Calculated properties

According to r2SCAN ΔSCF on r2SCAN+rVV10 geometries, a C atom (in a molecule with no bond to the surface; bonded to 4 C) of intact adsorbed tBuCOOH on hydroxylated α-Al2O3(0001), with 15.3 bridging OH per nm² (coverage 0.73 per nm²) (remark: not checked against measurements) has a core-level C 1s binding-energy shift (relative to C bonded to 4 C in gaseous tBuCOOH) of -1.12 eV, an initial-state part of the C 1s shift (relative to C bonded to 4 C in gaseous tBuCOOH) of -0.37 eV and a final-state (screening) part of the C 1s shift (relative to C bonded to 4 C in gaseous tBuCOOH) of -0.75 eV.
At the PBEsol ΔSCF on HSE06 geometries level, a C atom (bonded to 4 Si at 1.85 to 1.94 Å; 3.1 Å from the defect's centre; 3.8 Å into the 4H-SiC from the interface) at a C vacancy (charge +2; 6.9 Å into the 4H-SiC from the interface) in a stack of SiO2 on a 4H-SiC(11-20) substrate (remark: atoms' shifts narrowly missed their lab check; one small model of the interface) shows a C 1s core-level shift relative to the mean binding energy inside defect-free 4H-SiC of 0.93 eV, an initial-state contribution to the C 1s core-level shift relative to the mean line position inside defect-free 4H-SiC of 1.12 eV and a final-state contribution to the C 1s core-level shift relative to the mean line inside defect-free 4H-SiC of -0.19 eV.
According to HSE06 ΔSCF on r2SCAN+rVV10 geometries, a C atom (in a molecule with no bond to the surface; bonded to 3 H and C; one of 2 alike) of intact adsorbed iPrOH on OH-terminated α-cristobalite SiO2(101) bearing 4.9 single Si–OH groups per square nanometer (coverage 0.61 per nm²) (remark: not checked against measurements) has a C 1s chemical shift with respect to C bonded to 3 H and C in isopropyl alcohol vapor, averaged over 2 atoms of 0.07 eV.
According to r2SCAN ΔSCF on r2SCAN+rVV10 geometries, a C atom (bonded to 2 H, O and C) of intact adsorbed EtOH on hydroxylated monoclinic HfO2 (001) facet with 7.6 μ-OH groups per nm² (coverage 0.95 per nm²) (remark: not checked against measurements) has a C 1s CLS relative to the free EtOH molecule, C bound to 2 H, O and C of -0.22 eV, an initial-state part of the C 1s shift (relative to C bonded to 2 H, O and C in gaseous EtOH) of 1.04 eV and a final-state (screening) part of the C 1s shift (relative to C bonded to 2 H, O and C in gaseous EtOH) of -1.26 eV.
According to HSE06 ΔSCF on r2SCAN+rVV10 geometries, a C atom (in C2H8NSi; bonded to 3 H and N; one of 2 alike) of reacted SiH3(NMe2) (split into C2H8FNSi (with F from the slab, with no bond to the surface) and H (on Si)) on Si(100)-(2×1) with the dangling bond of every dimer atom saturated by one F (coverage 0.85 per nm²) (remark: not checked against measurements; other products may be lower) has a core-level C 1s binding-energy shift (relative to C bonded to 3 H and N in gaseous SiH3(NMe2)) of -0.11 eV.
At the r2SCAN ΔSCF on r2SCAN+rVV10 geometries level, a C atom (bonded to 3 H and C; one of 2 alike) of intact adsorbed acetone on p(2×2) asymmetric-dimer reconstruction of clean Ge(100) (coverage 0.78 per nm²) (remark: not checked against measurements) shows a core-level C 1s binding-energy shift relative to C bonded to 3 H and C in gaseous acetone of -2.02 eV, an initial-state part of the C 1s shift (relative to C bonded to 3 H and C in gaseous acetone) of -0.01 eV and a final-state (screening) part of the C 1s shift (relative to C bonded to 3 H and C in gaseous acetone) of -2.01 eV.
At the RPBE ΔSCF on r2SCAN+rVV10 geometries level, a C atom (bonded to 2 H, C and Si) of intact adsorbed (3-aminopropyl)triethoxysilane on bare Cu(111) surface (coverage 0.67 per nm²) (remark: not checked against measurements) shows a core-level C 1s binding-energy shift (relative to C bonded to 2 H, C and Si in gaseous APTES, after adding the adsorbate-free surface's work function) of -0.37 eV.
According to RPBE ΔSCF on r2SCAN+rVV10 geometries, a C atom (bonded to 3 H and N; one of 8 alike) of intact adsorbed Ti(NMe2)4 on (110) surface of molybdenum with a 2×1 superstructure of oxygen in threefold hollows at half-monolayer coverage (coverage 0.89 per nm²) (remark: not checked against measurements; at best metastable, as a reacted form is lower) has a core-level C 1s binding-energy shift (relative to C bonded to 3 H and N in gaseous Ti(NMe2)4, a mean over 8 such atoms, after adding the adsorbate-free surface's work function) of -0.77 eV.
According to r2SCAN ΔSCF, Al on Si's site next to interstitial F in 4H-SiC (P63mc) (4H polytype, charge 0, on the Si site with 4 C at 1.88 to 1.89 Å, atom: C with 1 F at 1.46 Å and 3 Si at 1.86 to 1.88 Å, 1.5 Å from the defect) (remark: such values missed their lab check) has a ΔE_B(C 1s) relative to the same site in the perfect lattice of 2.11 eV, a C 1s core-level binding energy shift relative to the average over C sites in the perfect crystal of 2.13 eV, a C 1s BE shift due to initial-state effects, relative to the same lattice site in the pristine bulk of 1.82 eV and a screening contribution to the C 1s binding-energy shift with respect to the corresponding site in the pristine crystal of 0.29 eV.
According to PBEsol ΔSCF on r2SCAN+rVV10 geometries, a C atom (bonded to H and 2 C, and to Ru of the surface; one of 4 alike) of intact adsorbed HfCp2Cl2 on bare Ru(0001) surface (coverage 0.99 per nm²) (remark: not checked against measurements; partly dissociated, with a bond stretched by over 18%) has a core-level C 1s binding-energy shift (relative to C bonded to H, 2 C and Hf in gaseous HfCp2Cl2, after adding the adsorbate-free surface's work function) of -1.16 eV.
According to r2SCAN ΔSCF on r2SCAN+rVV10 geometries, a C atom (in C2H6N; bonded to 3 H and N; C-N 1.44 Å) of reacted Zr(NMe2)4 (split into C6H18N3Zr (on O and Zr) and C2H6N (on Zr)) on bare monoclinic ZrO2(-111) (coverage 0.75 per nm²) (remark: not checked against measurements; other products may be lower) has a ΔE_B C 1s relative to Zr(NMe2)4 in the gas phase, C with 3 H and N neighbours, averaged over 8 atoms of -0.82 eV, an initial-state part of the C 1s shift (relative to C bonded to 3 H and N in gaseous Zr(NMe2)4, a mean over 8 such atoms) of 0.44 eV and a relaxation (final-state) contribution to the C 1s core-level shift relative to C bonded to 3 H and N in gaseous Zr[N(CH3)2]4, mean over 8 such atoms of -1.26 eV.
At the PBEsol ΔSCF on r2SCAN+rVV10 geometries level, a C atom (in C7H11NZr; bonded to H, 2 C and Zr; one of 5 alike) of the adsorbed product of the step O-H* + O-Zr(C5H5)(NMe2)2* → (O)2Zr(C5H5)(NMe2)* + HNMe2 (earlier: ZrCp(NMe2)3 binds at O-H and loses NMe2 as HNMe2) on amorphous InGaZnO4 with 6.9 OH groups/nm² (coverage 0.86 per nm²) (remark: not checked against measurements; one small patch, and a learned potential made the glass; the surface is metastable, as it has a lower form; the product may have lower forms) shows a ΔE_B(C 1s) relative to C(H, 2 C, Zr) in gaseous ZrCp(NMe2)3 of 0.01 eV.
At the PBEsol ΔSCF on r2SCAN+rVV10 geometries level, a C atom (bonded to N and 3 C) of intact adsorbed tBuNH2 on bare Ir(111) surface (coverage 0.98 per nm²) (remark: not checked against measurements) shows a core-level C 1s binding-energy shift (relative to C bonded to N and 3 C in gaseous tBuNH2, after adding the adsorbate-free surface's work function) of 0.16 eV.
At the PBEsol ΔSCF on r2SCAN+rVV10 geometries level, a C atom (bonded to 3 H and N; C-N 1.50 Å) of intact adsorbed Sn(NMe2)4 on clean β-Si3N4(0001) surface (coverage 0.67 per nm²) (remark: not checked against measurements; the surface is metastable, as it has a lower form) shows a ΔBE(C 1s) relative to C bound to 3 H and N in TDMASn vapor of -0.41 eV.
According to PBEsol ΔSCF on r2SCAN+rVV10 geometries, a C atom (in C11H25HfN3; bonded to H, 2 C and Hf; one of 5 alike) of reacted HfCp(NMe2)3 (turned into C11H25HfN3 (with H2 from the slab, on O)) on hydroxylated β-Ga2O3(010) (5.8 terminal OH/nm², 5.8 bridging OH/nm²) (coverage 0.73 per nm²) (remark: not checked against measurements; other products may be lower) has a C 1s ΔBE relative to C bound to H, 2 C and Hf in gaseous CpHf[N(CH3)2]3 of -0.01 eV.